formula  space group  case  method  remark  compression modulus [GPa]
AlTi5C2  No. 187  -  PET-OMAD-S (machine-learned potential)  -  127
Zn3Cd3SSe5  No. 8  -  MACE-MPA-0 (machine-learned potential)  -  49
Ti3Si4C7  No. 160  -  SevenNet-0 (machine-learned potential)  -  198
GaAuTe2  No. 122  -  DFT (LDA)  -  61
GaAu2Sb2  No. 36  -  DFT-r2SCAN  -  67
Ni3Pd2Co2  No. 8  -  MACE-MPA-0 (machine-learned potential)  -  191
Ag2SnS2Te  Imm2  -  PET-OMat-S (machine-learned potential)  -  42
Ti3Ta5  No. 229  -  EAM (force field)  -  153
Sn4CuAuCo2  No. 164  -  PET-OMat-S (machine-learned potential)  -  96
Al6Ta  No. 12  -  DFT-r2SCAN  -  109
Pt2Ni6La4SiGe7  No. 121  -  SevenNet-0 (machine-learned potential)  -  117
TiS  No. 187  -  DFT-r2SCAN  -  149
MgLi2GeTe4  No. 82  -  PET-OMat-S (machine-learned potential)  -  24
Sn2Cu3Pd3  No. 47  constrained to the Ni3Cu3Sn2 lattice  DFT-PBEsol  -  290
Ta4CoRh  F-43m  -  DFT-PBEsol  not the ground state; doubtful  185
ZrHf2GeO8  No. 65  -  MACE-MPA-0 (machine-learned potential)  -  194